Calculated properties

We ran r²SCAN on the (010) surface of PdNiGe (space group Amm2) (22.2 Å film) (remark: doubtful: it includes the strain energy of another functional's geometry) and found that its specific surface energy is 1.7 J/m^2.

We ran revTPSS on the (100) surface of FeTeS (space group Pmn21) (9.0 Å film) (remark: doubtful: it includes the strain energy of another functional's geometry) and found that its specific surface energy is 1.2 J/m^2.

When the (100) InSc5N6 surface (space group C2/m) (4.8 Å thin film) is calculated with SevenNet-0 (machine-learned potential), the specific surface energy is 2.6 J/m^2.

When the (11-20) Mg3HgS2Se2 surface (space group P3m1) (6.2 Å thin film) is calculated with r²SCAN+D3(BJ) (remark: doubtful: it includes the strain energy of another functional's geometry), the specific surface energy is 0.6 J/m^2.

We ran PET-OMat-S (machine-learned potential) on the (010) TiZrSi2 surface (space group Pmc21) (10.4 Å thin film) and found that its specific surface energy is 2.1 J/m^2.

We ran PBE on the (010) Mo2WTa2 surface (space group Fmmm) (4.6 Å thin film) (remark: doubtful: it includes the strain energy of another functional's geometry) and found that its specific surface energy is 2.8 J/m^2.

We ran MACE-MPA-0 (machine-learned potential) on the (001) Cu4Ni surface (space group C2/m) (5.4 Å thin film) and found that its specific surface energy is 1.5 J/m^2.

When the (010) MoTi3N2 surface (space group Imm2) (8.4 Å thin film) is calculated with PET-OMat-S (machine-learned potential), the specific surface energy is 1.8 J/m^2.